CoBaO2 (C2, monoclinic) by r²SCAN -> largest altermagnetic splitting between spin-up and spin-down bands 0.10 eV, average AM spin splitting 0.024 eV, energy gain of the most stable altermagnetic configuration over the lowest non-altermagnetic one 0.0 meV per magnetic atom
Ni5HfO4(BO3)2 (Pnma) by r²SCAN+U -> largest altermagnetic splitting between spin-up and spin-down bands 0.06 eV, average AM spin splitting 0.006 eV, energy gain of the most stable altermagnetic configuration over the lowest non-altermagnetic one 1.1 meV per magnetic atom